First-principles data

formula  symmetry  method  nearest-neighbour bond length d(Zr–O) [Å]  nearest-neighbour bond length d(Pb–O) [Å]
ZrPbO3  No. 99  r²SCAN  1.97  2.55